| Formula | Space group | System | Method | Remark | Isotropic ⁹¹Zr hyperfine coupling a [MHz] |
|---|---|---|---|---|---|
| HfZrO4 | Pc | Sr on Hf's site next to W on Hf's site, polar orthorhombic phase, Hf and Zr in alternate (001) planes, charge -2, spin 1, about C1 symmetry, nucleus: Zr with 7 O at 2.04 to 2.25 Å, 3.43 Å from the atom with the most spin | r2SCAN on HSE06 geometries | hardly checked against measurements for such a metal; the isotropic part is numerically unsure by about 3 MHz; the isotropic part lacks core polarization; in a test radical the isotropic part was over 25% off the all-electron value | -5.23 |
| monoclinic ZrO2 | P21/c | Ni on Zr's site, charge +1, spin 1/2, about C1 symmetry, nucleus: Zr with 7 O at 2.04 to 2.42 Å, 2.42 Å from the atom with the most spin | r2SCAN on HSE06 geometries | hardly checked against measurements for such a metal; a lower, rearranged state exists; the isotropic part is numerically unsure by about 3 MHz; the isotropic part lacks core polarization; in a test radical the isotropic part was over 25% off the all-electron value | 6.59 |
| alpha-Al2O3 | - | Zr substituting for Al complexed with Mg substituting for Al, charge +1, spin 1/2, about C1 symmetry, nucleus: Zr with 6 O at 1.98 to 2.18 Å, part of the defect, 4.33 Å from the atom with the most spin | PBEsol on HSE06 geometries | the isotropic part is numerically unsure by about 3 MHz; the isotropic part lacks core polarization | -0.32 |